Calculated properties

LiWO3 (space group R-3c) / PBE / lowest zone-center optical phonon frequency (negative if imaginary): -63.82 cm-1
CuBr (space group Pa-3), at 6 GPa / PBEsol / lowest zone-center optical phonon frequency (negative if imaginary): 41.45 cm-1